[r2SCAN] TiIrPtZn in I-4m2: elastic constant (C11) = 309 GPa, elastic constant (C12) = 189 GPa, elastic constant (C13) = 190 GPa, elastic constant (C33) = 312 GPa, elastic constant (C44) = 117 GPa, elastic constant (C66) = 161 GPa
[r2SCAN] BaBi7Ti6O24 in #1: elastic constant (C45) = 0.0 GPa, elastic constant (C46) = 1.7 GPa, elastic constant (C56) = -7.8 GPa
[r2SCAN] CdBeO2 in #122: elastic constant (C11) = 262 GPa, elastic constant (C12) = 125 GPa, elastic constant (C13) = 134 GPa, elastic constant (C33) = 148 GPa, elastic constant (C44) = 94.4 GPa, elastic constant (C66) = 67.4 GPa
[r2SCAN] inverse spinel Mg2SnO4 in #74: elastic constant (C44) = 104 GPa, elastic constant (C55) = 89.0 GPa, elastic constant (C66) = 51.9 GPa
[r2SCAN] La8ZnIn2 in C2/m: elastic constant (C44) = 20.0 GPa, elastic constant (C55) = 6.1 GPa, elastic constant (C66) = 14.0 GPa, elastic constant (C15) = -0.4 GPa, elastic constant (C25) = -0.9 GPa, elastic constant (C35) = -2.2 GPa
[r2SCAN+rVV10] Na3GdBr6 in #14: elastic constant (C44) = 8.6 GPa, elastic constant (C55) = 7.6 GPa, elastic constant (C66) = 12.9 GPa, elastic constant (C15) = -0.9 GPa, elastic constant (C25) = 0.2 GPa, elastic constant (C35) = 2.7 GPa
[r2SCAN] Nb4Rh3Pt2 in #12: elastic constant (C46) = 8.7 GPa
[r2SCAN+rVV10] Ba2InZrS5 in #36: elastic constant (C11) = 85.4 GPa, elastic constant (C12) = 26.9 GPa, elastic constant (C13) = 41.8 GPa, elastic constant (C22) = 61.6 GPa, elastic constant (C23) = 32.3 GPa, elastic constant (C33) = 78.4 GPa
[r2SCAN] Sr2AgCuF8 in #2: elastic constant (C24) = -13.6 GPa, elastic constant (C25) = 5.2 GPa, elastic constant (C26) = -11.6 GPa, elastic constant (C34) = -6.5 GPa, elastic constant (C35) = 2.2 GPa, elastic constant (C36) = -5.0 GPa
[r2SCAN] TbIrGe in #62: elastic constant (C11) = 228 GPa, elastic constant (C12) = 74.9 GPa, elastic constant (C13) = 112 GPa, elastic constant (C22) = 241 GPa, elastic constant (C23) = 129 GPa, elastic constant (C33) = 207 GPa
[r2SCAN] Ti4Ni3Ru in #123: elastic constant (C11) = 264 GPa, elastic constant (C12) = 126 GPa, elastic constant (C13) = 155 GPa, elastic constant (C33) = 234 GPa, elastic constant (C44) = 71.7 GPa, elastic constant (C66) = 24.6 GPa
[r2SCAN+rVV10] C2H14B2N2 in P21/c: elastic constant (C44) = 3.1 GPa, elastic constant (C55) = 4.8 GPa, elastic constant (C66) = 8.6 GPa, elastic constant (C15) = 2.5 GPa, elastic constant (C25) = 2.5 GPa, elastic constant (C35) = 0.4 GPa
[r2SCAN] Sc2SiP in #63: elastic constant (C11) = 185 GPa, elastic constant (C12) = 52.5 GPa, elastic constant (C13) = 72.8 GPa, elastic constant (C22) = 202 GPa, elastic constant (C23) = 34.2 GPa, elastic constant (C33) = 198 GPa
[r2SCAN] MoZnSn4 in #140: elastic constant (C11) = 149 GPa, elastic constant (C12) = 34.9 GPa, elastic constant (C13) = 49.1 GPa, elastic constant (C33) = 187 GPa, elastic constant (C44) = 16.4 GPa, elastic constant (C66) = 53.7 GPa
[r2SCAN] MoFe2P12 in #60: elastic constant (C11) = 353 GPa, elastic constant (C12) = 64.5 GPa, elastic constant (C13) = 59.8 GPa, elastic constant (C22) = 323 GPa, elastic constant (C23) = 58.4 GPa, elastic constant (C33) = 351 GPa
[r2SCAN+U] BiMnO3 in #15: elastic constant (C46) = 1.3 GPa
[r2SCAN] Hf6ZnGa in #123: elastic constant (C11) = 176 GPa, elastic constant (C12) = 78.9 GPa, elastic constant (C13) = 79.8 GPa, elastic constant (C33) = 174 GPa, elastic constant (C44) = 72.7 GPa, elastic constant (C66) = 72.2 GPa
[r2SCAN] Hf2AlSi in #38: elastic constant (C11) = 244 GPa, elastic constant (C12) = 117 GPa, elastic constant (C13) = 68.0 GPa, elastic constant (C22) = 173 GPa, elastic constant (C23) = 95.1 GPa, elastic constant (C33) = 289 GPa
[r2SCAN] CaNiSn2 in #63: elastic constant (C11) = 131 GPa, elastic constant (C12) = 40.5 GPa, elastic constant (C13) = 67.4 GPa, elastic constant (C22) = 79.9 GPa, elastic constant (C23) = 34.4 GPa, elastic constant (C33) = 112 GPa
[r2SCAN] InNbO4 in Cmcm: elastic constant (C11) = 186 GPa, elastic constant (C12) = 69.9 GPa, elastic constant (C13) = 57.9 GPa, elastic constant (C22) = 84.5 GPa, elastic constant (C23) = 40.3 GPa, elastic constant (C33) = 126 GPa
[r2SCAN] Ag4MnSb2S6 in #14: elastic constant (C44) = 21.5 GPa, elastic constant (C55) = 19.9 GPa, elastic constant (C66) = 18.7 GPa, elastic constant (C15) = 5.8 GPa, elastic constant (C25) = -3.1 GPa, elastic constant (C35) = 3.9 GPa
[r2SCAN+U] SrLaMnSnO6 in #1: elastic constant (C44) = 85.9 GPa, elastic constant (C55) = 81.7 GPa, elastic constant (C66) = 62.4 GPa, elastic constant (C14) = 3.2 GPa, elastic constant (C15) = -10.2 GPa, elastic constant (C16) = -18.7 GPa
[r2SCAN+rVV10] Ag2GeSiTe4 in Fmm2: elastic constant (C11) = 56.7 GPa, elastic constant (C12) = 24.3 GPa, elastic constant (C13) = 26.7 GPa, elastic constant (C22) = 117 GPa, elastic constant (C23) = 36.0 GPa, elastic constant (C33) = 43.6 GPa
[r2SCAN] SrLaMg2Ru in P4/mmm: elastic constant (C11) = 76.4 GPa, elastic constant (C12) = 10.2 GPa, elastic constant (C13) = 21.2 GPa, elastic constant (C33) = 136 GPa, elastic constant (C44) = 16.4 GPa, elastic constant (C66) = 9.3 GPa